Calculations on orthorhombic Ca3Ni2Ge8 (Cmmm) with r²SCAN yield an absorption cross section per unit volume of a small sphere in water from 400 to 700 nm of 14 μm²/μm³ and an absorption cross section per unit volume of a small sphere in water from 700 to 1350 nm of 5.5 μm²/μm³.